Formula & Space group & Method & Result \\
\hline
V$_{5}$GaGe$_{2}$ & I4/mcm & DFT (r2SCAN) & magnetic moment 0.00 μB/atom \\
CaY$_{2}$Cu$_{2}$ & P4/mbm & DFT (r2SCAN) & interband ε2 (0.5 eV) 110; interband ε2 (0.75 eV) 52; interband ε2 (1 eV) 37; interband ε2 (1.25 eV) 24; interband ε2 (1.5 eV) 18; interband ε2 (2 eV) 9.2 \\
Cs$_{2}$NaFe(CN)$_{6}$ & P2$_{1}$/c & hybrid DFT (HSE06) & calculated band gap 3.07 eV \\
C$_{8}$H$_{9}$N$_{5}$O$_{2}$S & P$\bar{1}$ & r2SCAN+rVV10 & formation energy -0.10 eV/atom \\
BiMgO3 & P21/c & DFT (r2SCAN) & hole mass (at 3° from a) 1.6 m_e; hole mass (along b) 1.6 m_e; hole mass (at 3° from the normal to the ab plane) 12 m_e \\
LiBaNpN$_{3}$ & Cmcm & r2SCAN shifted to the HSE06 gap & calculated onset above band gap 0.31 eV; onset of direct absorption at 10 per μm 3.11 eV; direct absorption at 589 nm 0.00 per μm; efficiency of an ideal solar cell 0.5 μm thick by direct absorption 7.9 % \\
LaRhPtIn$_{2}$ & P4/nmm & DFT (r2SCAN) & resistivity times mean free path along worst axis 27.7 ×10⁻¹⁶ Ω m² \\
Zr$_{2}$Co$_{2}$In & Cmmm & DFT (r2SCAN) & bulk modulus 115 GPa \\